Calculated properties

With PBE, we obtain for an atomically thin sheet of SnMgO2 (uniaxial ε = -3% along the shortest lattice translation) (remark: doubtful) an electron affinity of 1.22 eV.
With LDA, we obtain for an atomically thin sheet of ordered In0.5Ga0.5S (in-plane strain: +2%, biaxial) (remark: doubtful) an electron affinity of 4.56 eV.
With HSE06, we obtain for an atomically thin sheet of BiScSe2Te an electron affinity of 4.84 eV.
With PBEsol, we obtain for a sheet of CdGeI6 (+0.8% biaxial strain in its plane) an electron affinity of 5.67 eV.
Calculations on a sheet of GaSe (+1.2% biaxial strain in its plane) with AM05 yield an electron affinity of 3.96 eV.
With HSE06@PBE, we obtain for an atomically thin sheet of In4TeSeS2 (in-plane uniaxial ε = +1%, ⊥ shortest lattice translation) (remark: doubtful) an electron affinity of 4.27 eV.
Calculations on an atomically thin sheet of Sn2PtS2Se4 with optB86b-vdW yield an electron affinity of 4.80 eV.
With BLYP, we obtain for a sheet of InGaSe2 an electron affinity of 4.60 eV.